Computed values

According to DFT (r2SCAN), the Zn 2p core level of monoclinic ZnSiO₃ pyroxene (reference: zinc, in space group 194) has a BE relative to the VBM of 1019.77 eV, a core-level shift of -2.03 eV, a ΔBE (initial-state contribution) of -4.62 eV and a final-state contribution to the CLS of 2.59 eV. According to hybrid DFT (HSE06), the S 2p3/2 core level of orthorhombic scandium sulfide Sc₂S₃ (space group Fddd, No. 70) has a BE relative to the VBM of 159.82 eV.